We ran BLYP on cobalt replacing manganese (Co_Mn) in tetragonal Pd₅MnS (space group P4/mmm) (1 in every 4 substituted) and found that its density of electronic states g(E) within roughly 0.4 eV on either side of the Fermi level is 0.562 states/eV per atom, its near-EF spin polarization is -7.64 %, its net magnetic moment of the simulation cell (spin only) is 17.2 μB and its maximum local spin moment is 4.034 μB.
We ran r2SCAN+D3(BJ) on triclinic C₇NH₃Se (space group P1) and found that its volume is 11.7 Å3/atom.
We ran DFT-PBEsol on CdMgZn3O5 (space group P1) and found that its average electron effective mass is 0.15 m₀.
We ran HISS+SOC on neutral indium on the gallium site (In_Ga) (site 2 of 3) in monoclinic AlGa₃In₄Sb₈ (space group Cm) (supercell size: 32 atoms) and found that its theoretical largest energy gap near the Fermi level is 0.310 eV and its theoretical gap between the highest occupied and lowest unoccupied levels is 0.310 eV.
When tin replacing antimony (Sn_Sb) (site 2 of 3) in triclinic Al₂In₂PSb₃ (space group P1) (1 in every 12 substituted) is calculated with AM05 (remark: doubtful: it includes the strain energy of another functional's geometry), the substitution energy is 0.95 eV.
When a neutral Ga vacancy in Sc6InGa (space group P4/mmm) (32-atom cell, from the pure elements) is calculated with PET-OMAD-S (machine-learned potential), the formation enthalpy is 3.45 eV.
We ran DFT-HSE06 on Cs2GeSeTe (space group P21/m) and found that its theoretical minimum vertical band gap is 1.726 eV.
When a neutral single vacancy (V_Na) in bcc sodium (vs. pure elements, 32 atoms/cell) is calculated with MACE-MPA-0 (machine-learned potential), the formation enthalpy is 0.32 eV. When Na (bcc, Im-3m) is measured, the vacancy formation energy is 0.39 eV (one of two values listed).
We ran DFT-HSE06 on a neutral vacancy on the antimony sublattice (V_Sb) (site 2 of 2) in tetragonal In₇P₂As₂Sb₃ (space group I4̄m2) (supercell size: 28 atoms) and found that its theoretical gap between the highest occupied and lowest unoccupied levels is 0.000 eV.
We ran DFT-PBEsol on cadmium replacing aluminum (Cd_Al) in tetragonal Al₂Co₃Nb (space group P4/mmm) (1 in every 8 substituted) and found that its substitution energy is 2.65 eV.
When iron replacing silicon (Fe_Si) in tetragonal SiO₂ (silicon dioxide) (space group I4̄2d) (x_Fe = 25%) is calculated with r2SCAN+rVV10, the net magnetic moment of the simulation cell (spin only) is 4 μB.
We ran DFT-HSE06 on the (010) face of monoclinic Mg₃SeTe₂ (space group Cc) (20.0 Å thin film) and found that its E_surf is 0.40 J/m2.
We ran HSE12s on the (112̄0) face of hexagonal NbCaB₄ (space group P6/mmm) (4.6 Å thin film) (remark: doubtful: it includes the strain energy of another functional's geometry) and found that its E_surf is 2.68 J/m2.
When the (101̄1) face of rhombohedral Ir (iridium) (space group R3̄m) (11.7 Å thin film) is calculated with DFT-PBEsol, the density of electronic states g(E) within roughly 0.2 eV on either side of the Fermi level is 1.245 states/eV per atom.
We ran MS0 on the (11-20) surface of VWAl (space group P3m1) (10.8 Å film) (remark: doubtful: it includes the strain energy of another functional's geometry) and found that its E_surf is 2.72 J/m2.
We ran DFT-r2SCAN on the (11-20) surface of MnPtAl (space group P63/mmc) (8.6 Å film) and found that its total magnetic moment per atom is 1.35 Bohr magnetons per atom.
We ran MS1 on the (112̄0) face of rhombohedral CuSr₂Ba (space group R3̄m) (10.9 Å thin film) and found that its theoretical energy band gap is 0.00 eV.
When β-magnesium molybdate (space group C2/m) is calculated with DFT-r2SCAN, the median energy of optical excitations is 7.866 eV.
We ran DFT-PBEsol on N substituting for S (site 1 of 2) in Nb2S (space group C2/m) (1 in 12) and found that its density of electronic states g(E) within roughly 0.4 eV on either side of the Fermi level is 0.594 states/eV per atom.
When a thin film exposing the (0001) face of CoMn₃ (around 8 Å in thickness) is calculated with v2-sregTM, the E_vac − EF is 5.13 eV.
We ran PET-OMAD-S+D3(BJ) (machine-learned potential) on rhombohedral MgCs₄As₂ (space group R3̄m) and found that its stiffness matrix element C44 is 6.41 GPa, its Poisson's ratio (Voigt–Reuss–Hill average) is 0.292, its polycrystalline longitudinal elastic wave velocity vl is 2.476 km/s, its transverse wave speed cT in a polycrystalline solid is 1.343 km/s and its θD from the mean sound velocity is 126.7 K.
We ran DFT-PBEsol on tetragonal CoYSb₂ (space group P4/nmm) and found that its transverse wave speed cT in a polycrystalline solid is 2.417 km/s and its θD from the mean sound velocity is 289.2 K.
We ran DFT-PBEsol on Ge3Si3N8 (space group P3) and found that its stiffness matrix element C13 is 118.0 GPa, its stiffness matrix element C33 is 381.9 GPa, its stiffness matrix element C44 is 103.0 GPa, its Poisson's ratio (Voigt–Reuss–Hill average) is 0.270 and its Vickers hardness predicted by an empirical model is 16.51 GPa.
We ran TPSS on a nanosheet of Sn₃Se₂S₄ and found that its heat of formation is -0.45 eV atom⁻¹.